First-principles data

Cs2NaMnH6 (space group P-3m1), +3% biaxial strain in the (0001) plane by AM05 -> maximum local spin moment 1.598 μ_B, ΔE vs. the undeformed cell 3.100 meV per atom, average in-plane stress (tensile positive) 0.805 GPa
PbH3Br (space group Cmc21) by r2SCAN+D3(BJ) -> V/N 19 Å³/atom
LaPdPtGe2 (space group F222), F222 order by DFT-HSE06 -> D(E) averaged from about 0.4 eV below to about 0.4 eV above EF 0.456 states/eV per atom
gadolinium silver sulfide (GdAgS₂) (space group I4₁md) by DFT-HSE06 -> calculated band gap 1.9 eV
Co₄P₆N₁₂S (space group I-43m) by PET-OMat-S (machine-learned potential) (remark: not the ground state) -> V/N 12 Å³/atom
FeSi5 (space group I4/mcm) by PET-OMat-S (machine-learned potential) -> minimum optical phonon frequency ω_min at the Γ point (imaginary modes negative) 111.8 cm⁻¹
Mn2N (space group Pnnm), -1% biaxial strain in the (001) plane by PBEsol+DMFT -> maximum long-time d-shell magnetic moment in the paramagnetic phase 2.514 μ_B, largest instantaneous d-shell magnetic moment 3.033 μ_B
intermetallic K₂Cu (space group P6/mmm) by DFT-PBEsol -> ΔEf 0.6 eV atom⁻¹